Calculated properties

SbSn (P6/mmm), 2 + 2 superlattice by TPSS → average DOS within approximately ±0.4 eV of the Fermi level 0.559 states/eV per atom
HfSeTe₃Zr (P3m1), 2 + 2 superlattice by DFT-LDA → average DOS within approximately ±0.4 eV of the Fermi level 0.297 states/eV per atom
Heusler Ag₂LiSn by GGA-PBEsol → average DOS within approximately ±0.4 eV of the Fermi level 0.227 states/eV per atom
CoNiP₂ (P-3m1) by r²SCAN → average DOS within approximately ±0.4 eV of the Fermi level 0.539 states/eV per atom
Ge₂MoSi₂W (Cmm2), 2 + 2 superlattice by GGA-PBE → average DOS within approximately ±0.4 eV of the Fermi level 0.201 states/eV per atom
AgIr (P4/mmm), 3 + 3 superlattice by GGA-PBE → average DOS within approximately ±0.4 eV of the Fermi level 0.657 states/eV per atom, free-carrier plasma energy averaged over all directions 5.772 eV, intraband plasma energy for polarisation parallel to the basal plane 6.201 eV, ħω_p,c 4.803 eV, orientationally averaged ρλ figure of merit 9.249 10⁻¹⁶ Ω m², basal-plane ρλ 7.808 10⁻¹⁶ Ω m²
RhPt (P4/mmm), 3 + 3 superlattice by GGA-PBE → average DOS within approximately ±0.4 eV of the Fermi level 1.549 states/eV per atom, free-carrier plasma energy averaged over all directions 7.293 eV, intraband plasma energy for polarisation parallel to the basal plane 7.547 eV, ħω_p,c 6.757 eV, orientationally averaged ρλ figure of merit 4.343 10⁻¹⁶ Ω m², basal-plane ρλ 4.055 10⁻¹⁶ Ω m²
Co2Cu2AlGaAs2 (Pm), 1 + 1 superlattice by GGA-PBEsol → average DOS within approximately ±0.4 eV of the Fermi level 0.453 states/eV per atom
HfNbCN (P3m1) by GGA-PBE → average DOS within approximately ±0.4 eV of the Fermi level 0.190 states/eV per atom
F₄NbS₂Ta (P4/mmm), 2 + 2 superlattice by GGA-PBE → average DOS within approximately ±0.4 eV of the Fermi level 0.446 states/eV per atom
CHf₂NTi₂ (P2), 2 + 2 superlattice by r²SCAN → average DOS within approximately ±0.4 eV of the Fermi level 0.477 states/eV per atom
MoSSeTe₂V (P3m1), 1 + 1 superlattice by r2SCAN+rVV10 → average DOS within approximately ±0.4 eV of the Fermi level 0.195 states/eV per atom, spin polarization near the Fermi level -27.69 %, largest atomic spin magnetic moment 1.042 μB